We ran r²SCAN on Pd3S4(100) surface (Fd-3m) and found that its surface energy per unit area is 0.68 J m⁻².
When CuNd2Ge3(110) surface (Fmmm) is calculated with r²SCAN, the surface energy per unit area is 1.01 J m⁻².
We ran r²SCAN+rVV10 on CdSHBr (Pmn21) and found that its volume is 20.9 A^3/atom.
We ran r²SCAN on SnAuCa2 (P4/mmm) and found that its net magnetization is 0.00 μB per atom.
We ran r²SCAN on the (110) surface of Sc3HgN (Pm-3m) and found that its vacuum work function is 2.64 eV.
When NbSn4Hg3Ag8Se16 (P1) is calculated with r²SCAN+rVV10 (remark: the magnetic order is undecided), the net magnetization is 0.03 μB per atom.
We ran r²SCAN on Ir4Ni (I4/m) and found that its maximum on-site magnetic moment is 0.71 μB, its net magnetization is 0.21 T, its spin polarization ratio at the Fermi energy (absolute value) is 23 % and its energy of the lowest non-ferromagnetic order relative to the ferromagnetic state is 27 meV per magnetic atom.
When Bi2Ba2O5 (P21/m) is calculated with HSE06, the net magnetization is 0.00 μB per atom.